AlHfAu<sub>2</sub> (space group P6<sub>3</sub>/mmc, No. 194)
functional: DFT (r2SCAN)
R(450 nm): 42 %
R(550 nm): 48 %
R(633 nm): 48 %
R(650 nm): 49 %

Sn<sub>3</sub>Au<sub>6</sub>Ca<sub>2</sub> (space group P-62m, No. 189)
functional: DFT (r2SCAN)
R(450 nm): 48 %
R(550 nm): 64 %
R(633 nm): 62 %
R(650 nm): 63 %

BaMgAl3 (space group I-4m2)
functional: DFT (r2SCAN)
R(450 nm): 60 %
R(550 nm): 56 %
R(633 nm): 55 %
R(650 nm): 55 %

PdIrSc<sub>2</sub> (space group P4/mmm, No. 123)
functional: DFT (r2SCAN)
R(450 nm): 33 %
R(550 nm): 47 %
R(633 nm): 52 %
R(650 nm): 54 %

Au<sub>4</sub>Sc<sub>3</sub>Ca (space group R-3m, No. 166)
functional: DFT (r2SCAN)
R(450 nm): 33 %
R(550 nm): 38 %
R(633 nm): 51 %
R(650 nm): 53 %

NiTa<sub>2</sub>Ge (space group P-1, No. 2)
functional: DFT (r2SCAN)
R(450 nm): 48 %
R(550 nm): 49 %
R(633 nm): 52 %
R(650 nm): 52 %

PtPd<sub>2</sub>RhGe<sub>2</sub> (space group Pmc2<sub>1</sub>, No. 26)
functional: DFT (r2SCAN)
R(450 nm): 49 %
R(550 nm): 51 %
R(633 nm): 54 %
R(650 nm): 54 %

Rh<sub>5</sub>Ru (space group Cmmm, No. 65)
functional: DFT (r2SCAN)
R(450 nm): 77 %
R(550 nm): 82 %
R(633 nm): 82 %
R(650 nm): 82 %

ZnCuSrBa (space group R3m, No. 160)
functional: r2SCAN+rVV10
R(450 nm): 63 %
R(550 nm): 68 %
R(633 nm): 74 %
R(650 nm): 73 %

Ga<sub>3</sub>Ir<sub>2</sub>NiZr<sub>3</sub> (space group P-62m, No. 189)
functional: DFT (r2SCAN)
R(450 nm): 51 %
R(550 nm): 48 %
R(633 nm): 54 %
R(650 nm): 54 %

Ga<sub>5</sub>CuTi<sub>4</sub> (space group P4/m, No. 83)
functional: DFT (r2SCAN)
R(450 nm): 49 %
R(550 nm): 50 %
R(633 nm): 52 %
R(650 nm): 52 %

PtPdYCa (space group Amm2, No. 38)
functional: DFT (r2SCAN)
R(450 nm): 47 %
R(550 nm): 47 %
R(633 nm): 50 %
R(650 nm): 52 %

Ga<sub>7</sub>Ag<sub>2</sub>Pd<sub>2</sub> (space group C2/m, No. 12)
functional: DFT (r2SCAN)
R(450 nm): 69 %
R(550 nm): 70 %
R(633 nm): 70 %
R(650 nm): 71 %

Ac<sub>2</sub>CaSi<sub>2</sub> (space group P4/mbm, No. 127)
functional: DFT (r2SCAN)
R(450 nm): 44 %
R(550 nm): 49 %
R(633 nm): 52 %
R(650 nm): 52 %

Zn<sub>4</sub>ScY (space group P6/mmm, No. 191)
functional: DFT (r2SCAN)
R(450 nm): 42 %
R(550 nm): 49 %
R(633 nm): 57 %
R(650 nm): 58 %

SrRh2Sn2 (space group P4/nmm)
functional: DFT (r2SCAN)
R(450 nm): 48 %
R(550 nm): 55 %
R(633 nm): 58 %
R(650 nm): 60 %

CaTiPt2Ga2 (space group P-3m1)
functional: DFT (r2SCAN)
R(450 nm): 53 %
R(550 nm): 53 %
R(633 nm): 50 %
R(650 nm): 51 %

PdMgP (space group P2<sub>1</sub>/m, No. 11)
functional: DFT (r2SCAN)
R(450 nm): 38 %
R(550 nm): 29 %
R(633 nm): 28 %
R(650 nm): 30 %

BaNiPdAs2 (space group I-4m2)
functional: DFT (r2SCAN)
R(450 nm): 33 %
R(550 nm): 27 %
R(633 nm): 37 %
R(650 nm): 41 %

Mg4Sc3S8 (space group C2/m)
functional: DFT (r2SCAN)
R(450 nm): 21 %
R(550 nm): 17 %
R(633 nm): 15 %
R(650 nm): 15 %

IrAu2Sn4 (space group C2/m)
functional: DFT (r2SCAN)
R(450 nm): 60 %
R(550 nm): 59 %
R(633 nm): 60 %
R(650 nm): 61 %

HoPtAs (space group P63/mmc)
functional: DFT (r2SCAN)
R(450 nm): 40 %
R(550 nm): 42 %
R(633 nm): 45 %
R(650 nm): 46 %

PtCo<sub>2</sub> (space group I4/mmm, No. 139)
functional: DFT (r2SCAN)
R(450 nm): 67 %
R(550 nm): 67 %
R(633 nm): 68 %
R(650 nm): 68 %

SrMg2Si2 (space group I4/mmm)
functional: DFT (r2SCAN)
R(450 nm): 46 %
R(550 nm): 51 %
R(633 nm): 47 %
R(650 nm): 47 %

BiCuMg (space group P6<sub>3</sub>mc, No. 186)
functional: DFT (r2SCAN)
R(450 nm): 61 %
R(550 nm): 63 %
R(633 nm): 54 %
R(650 nm): 54 %

Ni<sub>12</sub>Y<sub>2</sub>P<sub>7</sub> (space group P-6, No. 174)
functional: DFT (r2SCAN)
R(450 nm): 40 %
R(550 nm): 46 %
R(633 nm): 49 %
R(650 nm): 49 %

In<sub>4</sub>CuPdSr<sub>2</sub> (space group Amm2, No. 38)
functional: DFT (r2SCAN)
R(450 nm): 55 %
R(550 nm): 55 %
R(633 nm): 52 %
R(650 nm): 52 %

YZnIn (space group P63mc)
functional: DFT (r2SCAN)
R(450 nm): 46 %
R(550 nm): 51 %
R(633 nm): 57 %
R(650 nm): 59 %

Sc3MgIn4 (space group I4/mmm)
functional: DFT (r2SCAN)
R(450 nm): 52 %
R(550 nm): 51 %
R(633 nm): 52 %
R(650 nm): 52 %

NbPdAl (space group I4mm)
functional: DFT (r2SCAN)
R(450 nm): 49 %
R(550 nm): 53 %
R(633 nm): 54 %
R(650 nm): 55 %

LiTeI<sub>4</sub> (space group Cccm, No. 66)
functional: r2SCAN+rVV10
R(450 nm): 39 %
R(550 nm): 52 %
R(633 nm): 53 %
R(650 nm): 53 %

PdRu<sub>5</sub>Sc<sub>6</sub> (space group Immm, No. 71)
functional: DFT (r2SCAN)
R(450 nm): 38 %
R(550 nm): 43 %
R(633 nm): 42 %
R(650 nm): 42 %